First-principles data

r2SCAN gives Er3CoSi3 [C2/m, no. 12] an elastic constant (C11) of 200 GPa, an elastic constant (C12) of 64.1 GPa, an elastic constant (C13) of 45.3 GPa, an elastic constant (C22) of 198 GPa, an elastic constant (C23) of 57.1 GPa and an elastic constant (C33) of 201 GPa.

r2SCAN+rVV10 gives YMnInSe3 [Cmcm, no. 63] an elastic constant (C11) of 68.5 GPa, an elastic constant (C12) of 20.0 GPa, an elastic constant (C13) of 17.4 GPa, an elastic constant (C22) of 35.5 GPa, an elastic constant (C23) of 16.5 GPa and an elastic constant (C33) of 82.8 GPa.

r2SCAN gives SrAg2O4 [I41/a] an elastic constant (C16) of 17.1 GPa.

r2SCAN gives La2(CN2)NCl [Cmmm] an elastic constant (C11) of 111 GPa, an elastic constant (C12) of 55.1 GPa, an elastic constant (C13) of 49.0 GPa, an elastic constant (C22) of 146 GPa, an elastic constant (C23) of 55.2 GPa and an elastic constant (C33) of 129 GPa.

r2SCAN predicts that Sr4CaAu2O8 [I4/mmm, no. 139] has an elastic constant (C11) of 148 GPa, an elastic constant (C12) of 142 GPa, an elastic constant (C13) of 35.7 GPa, an elastic constant (C33) of 206 GPa, an elastic constant (C44) of 28.4 GPa and an elastic constant (C66) of 88.8 GPa.

r2SCAN predicts that Sc3MgGa [Cmcm] has an elastic constant (C44) of 71.1 GPa, an elastic constant (C55) of 28.2 GPa and an elastic constant (C66) of 69.7 GPa.

r2SCAN predicts that YPdGa [Pnma, no. 62] has an elastic constant (C44) of 44.7 GPa, an elastic constant (C55) of 11.5 GPa and an elastic constant (C66) of 22.9 GPa.

r2SCAN gives Sr3HfTi2O9 [P-3m1] an elastic constant (C11) of 331 GPa, an elastic constant (C12) of 107 GPa, an elastic constant (C13) of 112 GPa, an elastic constant (C33) of 316 GPa, an elastic constant (C44) of 120 GPa and an elastic constant (C14) of -8.6 GPa.

r2SCAN predicts that YS2 [C2/m] has an elastic constant (C11) of 161 GPa, an elastic constant (C12) of 60.0 GPa, an elastic constant (C13) of 50.1 GPa, an elastic constant (C22) of 89.4 GPa, an elastic constant (C23) of 61.1 GPa and an elastic constant (C33) of 105 GPa.

r2SCAN predicts that VRuPd [Cmc2_1, no. 36] has an elastic constant (C11) of 331 GPa, an elastic constant (C12) of 182 GPa, an elastic constant (C13) of 176 GPa, an elastic constant (C22) of 375 GPa, an elastic constant (C23) of 168 GPa and an elastic constant (C33) of 324 GPa.

r2SCAN predicts that Sc2ZrZn3 [P-3m1, no. 164] has an elastic constant (C11) of 178 GPa, an elastic constant (C12) of 58.0 GPa, an elastic constant (C13) of 37.1 GPa, an elastic constant (C33) of 194 GPa, an elastic constant (C44) of 40.3 GPa and an elastic constant (C14) of 26.5 GPa.

r2SCAN gives Ni3B [Pnma] an elastic constant (C44) of 81.7 GPa, an elastic constant (C55) of 104 GPa and an elastic constant (C66) of 146 GPa.

r2SCAN predicts that ZrPd6Au5 [Cmmm] has an elastic constant (C44) of 72.0 GPa, an elastic constant (C55) of 76.2 GPa and an elastic constant (C66) of 52.9 GPa.

r2SCAN predicts that Nb3AlB8 [P6/mmm, no. 191] has an elastic constant (C11) of 582 GPa, an elastic constant (C12) of 53.2 GPa, an elastic constant (C13) of 163 GPa, an elastic constant (C33) of 382 GPa and an elastic constant (C44) of 124 GPa.

r2SCAN predicts that Sc4MgRu5 [P4/mmm, no. 123] has an elastic constant (C11) of 231 GPa, an elastic constant (C12) of 104 GPa, an elastic constant (C13) of 104 GPa, an elastic constant (C33) of 224 GPa, an elastic constant (C44) of 50.2 GPa and an elastic constant (C66) of 45.3 GPa.

r2SCAN gives Gd4IrIn [F-43m, no. 216] an elastic constant (C11) of 108 GPa, an elastic constant (C12) of 43.5 GPa and an elastic constant (C44) of 26.3 GPa.

r2SCAN gives La2RhPd3Si4 [P-4m2, no. 115] an elastic constant (C11) of 209 GPa, an elastic constant (C12) of 69.7 GPa, an elastic constant (C13) of 109 GPa, an elastic constant (C33) of 186 GPa, an elastic constant (C44) of 72.7 GPa and an elastic constant (C66) of 15.7 GPa.

r2SCAN+rVV10 gives BaAs [P-62m] an elastic constant (C11) of 59.2 GPa, an elastic constant (C12) of 30.1 GPa, an elastic constant (C13) of 26.5 GPa, an elastic constant (C33) of 57.4 GPa and an elastic constant (C44) of 23.6 GPa.

r2SCAN predicts that HfTiAl [P6_3/mmc, no. 194] has an elastic constant (C11) of 229 GPa, an elastic constant (C12) of 93.2 GPa, an elastic constant (C13) of 54.7 GPa, an elastic constant (C33) of 215 GPa and an elastic constant (C44) of 83.1 GPa.

r2SCAN predicts that GdZnGa [P63/mmc] has an elastic constant (C11) of 177 GPa, an elastic constant (C12) of 34.1 GPa, an elastic constant (C13) of 53.1 GPa, an elastic constant (C33) of 85.6 GPa and an elastic constant (C44) of 61.0 GPa.

r2SCAN+U predicts that Sr2CoRuO6 [C2/m, no. 12] has an elastic constant (C44) of 65.1 GPa, an elastic constant (C55) of 89.0 GPa, an elastic constant (C66) of 56.5 GPa, an elastic constant (C15) of -2.0 GPa, an elastic constant (C25) of -3.8 GPa and an elastic constant (C35) of 0.5 GPa.

r2SCAN+rVV10 gives Sr6RhPd [C2/m, no. 12] an elastic constant (C11) of 39.9 GPa, an elastic constant (C12) of 8.9 GPa, an elastic constant (C13) of 13.4 GPa, an elastic constant (C22) of 26.7 GPa, an elastic constant (C23) of 9.6 GPa and an elastic constant (C33) of 35.7 GPa.

r2SCAN gives Ag10Si4O13 [P-1, no. 2] an elastic constant (C44) of 10.3 GPa, an elastic constant (C55) of 13.4 GPa, an elastic constant (C66) of 31.2 GPa, an elastic constant (C14) of 2.7 GPa, an elastic constant (C15) of -1.1 GPa and an elastic constant (C16) of -9.4 GPa.

r2SCAN predicts that La2PdGe3 [Imm2, no. 44] has an elastic constant (C44) of 37.6 GPa, an elastic constant (C55) of 40.4 GPa and an elastic constant (C66) of 45.6 GPa.